Calculated properties

crystal, symmetry, case, functional, remark, ionization energy [eV]
Sr2SbBr, -, "slab cut parallel to the (001) plane, film thickness ~10 Å, {100}-oriented with respect to the parent cubic axes, Bi in place of the outermost Sb", r2SCAN, -, 4.01
Sr2NiO3Cl, -, "slab cut parallel to the (100) plane, thickness ~8 Å, V replacing the outermost Ni atoms", LDA, -, 3.37
(001) Al2V2O7 surface, C2/c, 4.8 Å slab, HISS, -, 8.18
W2SnS4Se2, -, 2D form, LAK, doubtful, 5.71
(010) CaZnAs surface, C2/m, 10.5 Å slab, HSE12s, -, 3.59
hafnium disulfide, R-3m, "2D form, layer count 1", mTASK, -, 6.82
Pt4S3Se5, Pm, "sheet, 2 layers", HSE06+D3, doubtful, 5.57
(100) Ag2InGaSe2Te2 surface, C2, 15.6 Å slab, HSE06, -, 5.83
(001) InAlSe2 surface, C2/c, 22.1 Å slab, TASK, -, 5.07
strontium hydride iodide, -, "Se(I) defect in a sheet, 1 out of 8", HSE06, doubtful, 7.02
Ga2TeS, -, 2D form, PBEsol, -, 5.50
Pb3SSe2, P21/m, "(010) surface, 4.3 Å film", r2SCAN, -, 4.93
(100) LiCdPSe4 surface, I-4, 6.2 Å slab, MGGAC, -, 6.60
Ga4SeS3, C2/m, "2D form, 2-layer slab", rVV10, -, 5.88
Sb2S3, -, sheet, LDA, -, 5.16
Ba6Pd2Zn, -, "slab cut parallel to the (11-20) plane, around 8 Å in thickness, indices relative to the ordered structure's axes, outermost Ba exchanged for Ca", HSE12+SOC, -, 2.48
(100) Pb2SnS3 surface, Imm2, 8.3 Å slab, sX-LDA, -, 4.96
Mg2SeI2, P-3m1, "sheet, 1 layer", rVV10, -, 6.24
BaScCuTe3, P21/m, "(010) surface, 8.5 Å film", PBEsol, -, 4.62
CsKS, P4/nmm, "(100) surface, 15.1 Å film", HSE06, -, 3.47
Mg2CdZnSe4, I-42m, "(100) surface, 5.9 Å film", PBEsol, -, 5.76
(11-20) SrCoO6At surface, P312, 5.2 Å slab, r2SCAN, -, 5.82
Pb2CdSeTe2, C2/m, "(110) surface, 4.2 Å film", TM, -, 4.85
cadmium bromide, -, 2D form, r2SCAN+rVV10, -, 7.58
CdHgSSe, P3m1, "(11-20) surface, 4.2 Å film", r2SCAN, -, 5.93
Cu2ZrS3, P21/m, "sheet, 2 layers", BEEF-vdW, "doubtful: the cells may differ in a second way, such as a distortion that only some of them made, so their differences needn't come from the stated change", 5.46
CrSeBr, -, sheet, PBEsol, -, 5.68
ZrSnS4, Cm, "sheet, 1 layer", r2SCAN+D3(BJ), -, 6.92
HfZrSnSe6, R3, "2D form, 2-layer slab", r2SCAN-L, -, 5.96
(100) BaMgBiF surface, P4/nmm, 13.9 Å slab, PBEsol+D3, -, 2.93
Mg3N2, R-3c, "(11-20) surface, 8.1 Å film", r2SCAN, -, 2.95
GaAlCl4, P21/c, "(001) surface, 9.4 Å film", HSE06, -, 7.60